DFT results

- LaYBi2 (R-3m), (10-10) plane strained biaxially by +0.5%: GGA-PBEsol (remark: without LO-TO splitting) highest phonon wavenumber at q = 0 (without LO–TO splitting) 156 1/cm
- LaMoN3 (Pmc2_1): GGA-PBEsol (remark: doubtful: it relaxed to a cell whose proportions differ from the given one's by over 8%; without LO-TO splitting) highest phonon wavenumber at q = 0 (without LO–TO splitting) 913 1/cm
- RhNiAl2 (Pmma): GGA-PBEsol (remark: without LO-TO splitting) highest phonon wavenumber at q = 0 (without LO–TO splitting) 360 1/cm
- kesterite Ag2ZnSiS4: PET-MAD-S 1.6 (machine-learned potential) (remark: without LO-TO splitting) highest phonon wavenumber at q = 0 (without LO–TO splitting) 474 1/cm
- rhombohedral perovskite LaAlO3, ε_[11-20] = +2%, uniaxial: GGA-PBEsol (remark: without LO-TO splitting) highest phonon wavenumber at q = 0 (without LO–TO splitting) 741 1/cm
- Sn4Ge7Si (P3m1), (0001) plane strained biaxially by -2%: MACE-MPA-0 (machine-learned potential) (remark: without LO-TO splitting) highest phonon wavenumber at q = 0 (without LO–TO splitting) 324 1/cm
- SrPbCu2As2 (P-3m1): HSE (remark: without LO-TO splitting) highest phonon wavenumber at q = 0 (without LO–TO splitting) 195 1/cm
- CsAgSnCl6 (P312), sheared by +2.25% between the [11-20] and [1-100] axes: GGA-PBEsol (remark: without LO-TO splitting) highest phonon wavenumber at q = 0 (without LO–TO splitting) 289 1/cm
- ordered In0.6Ga0.2Al0.2As (Cm), at the lattice parameters of In3GaAlP5: GGA-PBEsol (remark: without LO-TO splitting) highest phonon wavenumber at q = 0 (without LO–TO splitting) 393 1/cm
- ordered LiBeAs0.25P0.75 (Imm2): HSE12 (remark: without LO-TO splitting) highest phonon wavenumber at q = 0 (without LO–TO splitting) 723 1/cm
- Na2BaS2 (I4/mmm): GGA-PBEsol (remark: without LO-TO splitting) highest phonon wavenumber at q = 0 (without LO–TO splitting) 256 1/cm
- W2MoSi6 (Fmmm): PET-OMAD-S (machine-learned potential) (remark: without LO-TO splitting) highest phonon wavenumber at q = 0 (without LO–TO splitting) 422 1/cm